Calculated properties

* Ca3LaAs3 (P213): G₀W₀@r2SCAN (with r2SCAN's spin-orbit coupling added) smallest direct bandgap in single-shot GW (G₀W₀) with spin–orbit effects 1.88 eV, calculated ΔE_g (direct minus fundamental, SOC-corrected G0W0) 0.03 eV